Computed values

## Mo(110), with half a layer of O in threefold hollows (2×1), surface Mo atom (bonded to O and 10 Mo, and to N of the adsorbate; 0.9 Å below the adsorbate-free surface's top heavy atom; one of 2 alike) beside reacted Hf(NEtMe)4 (split into C9H24HfN3 (on Mo and O) and C3H8N (on Mo)), coverage 0.55 per nm²
RPBE ΔSCF on r2SCAN+rVV10 geometries results
remark: its lab check passed, but had no case like this; other products may be lower
core-level Mo 3d5/2 binding energy (from the Fermi level, calibrated to one measured line): 227.95 eV
core-level Mo 3d5/2 binding-energy shift (relative to the substrate's own line): 0.06 eV